Computed values

Compound & Case & Functional & Remark & Result \\
\hline
O-deficient site (V_O) with added S close to the a-HfO$_{2}$/a-InGaZn$_{4}$O$_{7}$ interface & 0.2 Å into the a-HfO$_{2}$ from interface 1 & HISS & one site in one model; the defect moves or rebonds away from this site; a lower structure may be missing; the passivant doesn't stay bonded at the defect; includes a wider rearrangement of the stack; an unsure charge correction; its depth differs with its charge; not checked against measurements & ΔE$_{pass}$ vs. orthorhombic S$_{8}$ (exothermic < 0), E$_{F}$ at midgap of a-InGaZn$_{4}$O$_{7}$ -2.71 eV; passivation reaction energy (negative if exothermic) from H$_{2}$S, releasing H$_{2}$, Fermi level at mid-gap of amorphous InGaZn$_{4}$O$_{7}$ -2.21 eV \\
V_O + S near the interface of amorphous SiO$_{2}$ on single-layer MoS$_{2}$ & 1.8 Å into the a-SiO$_{2}$ from interface 1 & HSE06+D3(BJ) & one site in one model; not checked against measurements & passivation reaction energy (negative if exothermic) exchanging atoms with orthorhombic S8 (Fermi level at mid-gap of monolayer MoS2) -2.72 eV; passivation reaction energy (negative if exothermic) from H2S, releasing H2 (Fermi level at mid-gap of monolayer MoS2) -2.51 eV \\
an O vacancy with added S near the interface of amorphous SiO2 on amorphous InGaZnO4 (model 2) & 1.3 Å into the amorphous InGaZnO4 from interface 2 & HISS & one site in one model; a lower structure may be missing; the passivant doesn't stay bonded at the defect; an unsure charge correction; its depth differs with its charge; not checked against measurements & ΔE$_{pass}$ vs. orthorhombic S$_{8}$ (exothermic < 0), E$_{F}$ at midgap of a-InGaZnO$_{4}$ -2.05 eV; passivation reaction energy (negative if exothermic) from H$_{2}$S, releasing H$_{2}$, Fermi level at mid-gap of amorphous InGaZnO$_{4}$ -1.56 eV \\
(V_O + S) near the interface of cation-terminated In$_{0.5}$Ga$_{0.5}$As(001) with overlying Al$_{2}$O$_{3}$ & 0.1 Å below interface 1 on the In$_{0.5}$Ga$_{0.5}$As side, top Al$_{2}$O$_{3}$/cation-terminated In$_{0.5}$Ga$_{0.5}$As(001) interface & r2SCAN & one site in one model; includes a wider rearrangement of the stack; not checked against measurements & passivation reaction energy (negative if exothermic) exchanging atoms with orthorhombic S8 (Fermi level at mid-gap of In0.5Ga0.5As) -0.69 eV; passivation reaction energy (negative if exothermic) from H2S, releasing H2 (Fermi level at mid-gap of In0.5Ga0.5As) -0.40 eV \\